Calculations on Li2CuP2O7 [C2/c] with r2SCAN yield an enthalpy of formation of -2.23 eV/atom.